| crystal | system | theory | result |
|---|---|---|---|
| gaseous SeCl(OMe) | name: chloro(methoxo)selenium | ωB97M-V//ωB97X-D3(BJ) | weight of Se-centered 4p orbitals in the vertical-ionization hole orbital 76 %; weight of Cl-centered 3p orbitals in the vertical-ionization hole orbital 16 %; weight of O-centered 2p orbitals in the vertical-ionization hole orbital 6 %; r_rms (ionized orbital, vertical ionization) 1.6 Å |
| gaseous Se(NCO)2 | name: bis(isocyanato)selenium | ωB97M-V//ωB97X-D3(BJ) | weight of Se-centered 4p orbitals in the vertical-ionization hole orbital 75 %; weight of N-centered 2p orbitals in the vertical-ionization hole orbital 15 %; r_rms (ionized orbital, vertical ionization) 1.7 Å |
| gaseous SeCl(NHMe) | name: chloro(methylamido)selenium | ωB97M-V//ωB97X-D3(BJ) | weight of Se-centered 4p orbitals in the vertical-ionization hole orbital 77 %; weight of Cl-centered 3p orbitals in the vertical-ionization hole orbital 19 %; r_rms (ionized orbital, vertical ionization) 1.6 Å |
| gaseous Se(SiMe3)Cl | name: chloro(trimethylsilyl)selenium | ωB97M-V//ωB97X-D3(BJ) | weight of Se-centered 4p orbitals in the vertical-ionization hole orbital 78 %; weight of Cl-centered 3p orbitals in the vertical-ionization hole orbital 15 %; r_rms (ionized orbital, vertical ionization) 1.7 Å |
| gaseous SeOF | name: fluorooxoselenium | ωB97M-V//ωB97X-D3(BJ) | weight of Se-centered 4p orbitals in the vertical-ionization hole orbital 58 %; weight of O-centered 2p orbitals in the vertical-ionization hole orbital 34 %; weight of F-centered 2p orbitals in the vertical-ionization hole orbital 6 %; r_rms (ionized orbital, vertical ionization) 1.5 Å |
| gaseous Se(NH2)(NEtMe) | name: amido(ethylmethylamido)selenium | ωB97M-V//ωB97X-D3(BJ) | weight of Se-centered 4p orbitals in the vertical-ionization hole orbital 92 %; r_rms (ionized orbital, vertical ionization) 1.5 Å |
| gaseous SeF3 | name: selenium trifluoride | ωB97M-V//ωB97X-D3(BJ) | weight of Se-centered 4p orbitals in the vertical-ionization hole orbital 66 %; weight of F-centered 2p orbitals in the vertical-ionization hole orbital 32 %; r_rms (ionized orbital, vertical ionization) 1.5 Å |
| gaseous Se(OH)2 | name: dihydroxoselenium | ωB97M-V//ωB97X-D3(BJ) | weight of Se-centered 4p orbitals in the vertical-ionization hole orbital 86 %; weight of O-centered 2p orbitals in the vertical-ionization hole orbital 10 %; r_rms (ionized orbital, vertical ionization) 1.4 Å |